Simulation summary

* ordered Ni₅Al₀.₅Ga₀.₅As (I4/mmm): DFT-LDA (remark: doubtful: it includes the strain energy of another functional's geometry) ΔH_mix relative to Ni₅GaAs (P4/mmm) and Ni₅AlAs (P4/mmm) 0.882 meV atom⁻¹